mBJ predicts that GaP (No. 136) has an effective mass of electrons of 0.32 m_0. As measured, GaP (zincblende, F-43m) has an electron mass of 0.35 m_e.
rev-vdW-DF2 gives GeInBiSe (P3m1) a volume of 30.6 Å³ per atom.
DFT (r2SCAN) gives Ag₂CuNiIn₄ (No. 187) (SL with (m, n) = (2, 2)) a theoretical density of 8.820 g/cm³, an average nearest-neighbor distance ⟨dNN⟩ of 2.765 Å, a cell parameter a of 3.162 Å, a unit cell dimension c of 34.67 Å, a mean Cu–neighbor distance (6 nearest neighbors) of 2.753 Å and a mean Ni–neighbor distance (6 nearest neighbors) of 2.635 Å.
MACE-MPA-0 (machine-learned potential) gives TiCo3 (I4/mmm) a formation enthalpy of -0.23 eV atom⁻¹.
DFT (PBEsol) gives ScTe (No. 194) a formation enthalpy of -1.22 eV atom⁻¹.
rVV10 gives ZrSnS2Se2 (Cm) a volume of 25.5 Å³ per atom.
hybrid DFT (HSE06) predicts that LaAg₂AlPb (No. 107) (SL with (m, n) = (1, 1)) has a theoretical E_gap of 0.00 eV.
OFR2 gives Sc₃Ru₂Co (No. 65) a density of states N(E) averaged over approximately EF ± 0.4 eV of 0.787 states/eV per atom.